[HSE06-D3(BJ)//r2SCAN+rVV10] amorphous Si₃N₄ surface with 4.3 NH₂ nm⁻² and 4.3 NH nm⁻², full inhibitor layer of CF3COOH (bound by CF3COOH + NH2* → C2O2F3* + NH3), 1.16 nm² supercell, coverage of 3.4 molecules/nm² (remark: r2SCAN+rVV10 missed its lab check on layers' densities and losses; one patch of a glass that a learned potential made; the slab has a lower form): average ΔE of reaction per molecule = -0.56 eV, ΔE_rxn for re-adsorbing the most weakly bound molecule = -0.28 eV
[optB88-vdW//r2SCAN+rVV10] bare Ru(0001), full inhibitor layer of CF3COOH (bound by CF3COOH → C2O2F3* + ½ H2), 1.57 nm² cell, 6.3 molecules per nm² (remark: r2SCAN+rVV10 missed its lab check on layers' densities and losses): average ΔE of reaction per molecule = -1.48 eV, ΔE_rxn for re-adsorbing the most weakly bound molecule = -0.50 eV
[optB88-vdW//r2SCAN+rVV10] aminated m-HfO₂(001) slab carrying bridge-bonded NH₂ (3.8 nm⁻²) and bridge-bonded OH (3.8 nm⁻²), full inhibitor layer of butanethiol (bound by BuSH + NH2* → C4H9S* + NH3), 1.06 nm² supercell, coverage of 3.8 molecules/nm² (remark: r2SCAN+rVV10 missed its lab check on layers' densities and losses; the slab has a lower form): average ΔE of reaction per molecule = -0.48 eV, ΔE_rxn for re-adsorbing the most weakly bound molecule = -0.64 eV
[rev-vdW-DF2//r2SCAN+rVV10] Si(100)-(2×1) with H-Si-Si-H surface dimers (one H per dimer atom), full inhibitor layer of 3-hexyne (bound by hexyne + H* → C6H11*), 1.18 nm² supercell, coverage of 3.4 molecules/nm² (remark: r2SCAN+rVV10 missed its lab check on layers' densities and losses; this layer may not form): average ΔE of reaction per molecule = -2.00 eV, ΔE_rxn for re-adsorbing the most weakly bound molecule = -1.91 eV
[HSE06-D3(BJ)//r2SCAN+rVV10] amorphous SiO2 with 4.1 OH per nm², full inhibitor layer of isopropanol (bound by iPrOH → C3H7O* + H*, opening a bond of the surface), 1.45 nm² cell, 1.4 molecules per nm² (remark: r2SCAN+rVV10 missed its lab check on layers' densities and losses; one more molecule would fit; one patch of a glass that a learned potential made; sensitive to the site; the slab has a lower form; this layer may not form): average ΔE of reaction per molecule = -1.29 eV
[RPBE//r2SCAN+rVV10] clean W(110), full inhibitor layer of methoxytrimethylsilane (bound by SiMe3(OMe) → SiC4H11O* + ½ H2), 1.48 nm² supercell, coverage of 2.7 molecules/nm² (remark: r2SCAN+rVV10 missed its lab check on layers' densities and losses; a molecule has in effect broken): average ΔE of reaction per molecule = 0.72 eV, ΔE_rxn for re-adsorbing the most weakly bound molecule = 1.03 eV
[RPBE//r2SCAN+rVV10] clean (100)-oriented TiN surface, full inhibitor layer of dichlorodimethylsilane (bound by SiMe2Cl2 → SiC2H6Cl* + Cl*), 1.78 nm² supercell, coverage of 1.7 molecules/nm² (remark: r2SCAN+rVV10 missed its lab check on layers' densities and losses; its electronic state is in doubt): average ΔE of reaction per molecule = 0.17 eV, ΔE_rxn for re-adsorbing the most weakly bound molecule = 0.39 eV
[r2SCAN+rVV10] clean Cu(111), full inhibitor layer of benzaldehyde (bound by benzaldehyde → C7H5O* + ½ H2), 1.48 nm² supercell, coverage of 4.7 molecules/nm² (remark: this method missed its lab check on layers' densities and losses; the full layer is unfavourable at 200 °C and 100 Pa; this layer may not form): average ΔE of reaction per molecule = -0.37 eV, ΔE_rxn for re-adsorbing the most weakly bound molecule = -0.16 eV
[RPBE//r2SCAN+rVV10] clean Mo(110), full inhibitor layer of hexamethyldisilazane (bound by SiMe3(NHSiMe3) → SiC3H10N* + SiC3H9*), 1.54 nm² supercell, coverage of 1.3 molecules/nm² (remark: r2SCAN+rVV10 missed its lab check on layers' densities and losses): average ΔE of reaction per molecule = -0.09 eV, ΔE_rxn for re-adsorbing the most weakly bound molecule = 0.05 eV
[RPBE//r2SCAN+rVV10] clean Pt(111), full inhibitor layer of aniline (bound by aniline → aniline*), 1.67 nm² supercell, coverage of 1.8 molecules/nm² (remark: r2SCAN+rVV10 missed its lab check on layers' densities and losses): average ΔE of reaction per molecule = 0.17 eV, ΔE_rxn for re-adsorbing the most weakly bound molecule = 0.73 eV
[HSE06-D3(BJ)//r2SCAN+rVV10] a-Al₂O₃ (7.2 OH/nm²), full inhibitor layer of 1,2-ethanedithiol (bound by ethanedithiol + OH* → C2H5S2* + H2O), 1.11 nm² supercell, coverage of 2.7 molecules/nm² (remark: r2SCAN+rVV10 missed its lab check on layers' densities and losses; one patch of a glass that a learned potential made; the full layer is unfavourable at 200 °C and 100 Pa; the slab has a lower form): average ΔE of reaction per molecule = -0.35 eV, ΔE_rxn for re-adsorbing the most weakly bound molecule = -0.12 eV
[rev-vdW-DF2//r2SCAN+rVV10] clean Co(0001), full inhibitor layer of acetic acid (bound by AcOH → C2H3O2* + ½ H2), 1.47 nm² supercell, coverage of 6.8 molecules/nm² (remark: r2SCAN+rVV10 missed its lab check on layers' densities and losses): average ΔE of reaction per molecule = -0.89 eV, ΔE_rxn for re-adsorbing the most weakly bound molecule = -0.66 eV
[ωB97M-V//r2SCAN+rVV10] amorphous Ta2O5 with 4.7 OH per nm², full inhibitor layer of acetylacetone (enol) (bound by Hacac + OH* → C5H7O2* + H2O), 1.27 nm² cell, 3.1 molecules per nm² (remark: r2SCAN+rVV10 missed its lab check on layers' densities and losses; one patch of a glass that a learned potential made; the slab has a lower form): average ΔE of reaction per molecule = -0.52 eV, ΔE_rxn for re-adsorbing the most weakly bound molecule = -0.13 eV
[optB88-vdW//r2SCAN+rVV10] amorphous TiO2 with 4.1 OH per nm², full inhibitor layer of acetylacetone (enol) (bound by Hacac + OH* → C5H7O2* + H2O), 1.46 nm² cell, 2.0 molecules per nm² (remark: r2SCAN+rVV10 missed its lab check on layers' densities and losses; one patch of a glass that a learned potential made; sensitive to the site): average ΔE of reaction per molecule = -0.65 eV, ΔE_rxn for re-adsorbing the most weakly bound molecule = -0.17 eV
[r2SCAN+rVV10] amorphous WO3 with 4.1 OH per nm² (a model of tungsten's native oxide), full inhibitor layer of butanethiol (bound by BuSH + OH* → C4H9S* + H2O), 1.46 nm² cell, 4.1 molecules per nm² (remark: this method missed its lab check on layers' densities and losses; one patch of a glass that a learned potential made; the full layer is unfavourable at 200 °C and 100 Pa; this layer may not form): average ΔE of reaction per molecule = 0.17 eV, ΔE_rxn for re-adsorbing the most weakly bound molecule = 0.37 eV
[HSE06-D3(BJ)//r2SCAN+rVV10] (2×1)-reconstructed Si₀.₅Ge₀.₅(100) with each dimer atom capped by one H, full inhibitor layer of aniline (bound by aniline → C6H6N* + H*, opening a bond of the surface), 1.22 nm² supercell, coverage of 3.3 molecules/nm² (remark: r2SCAN+rVV10 missed its lab check on layers' densities and losses; this layer may not form): average ΔE of reaction per molecule = -0.61 eV, ΔE_rxn for re-adsorbing the most weakly bound molecule = -0.51 eV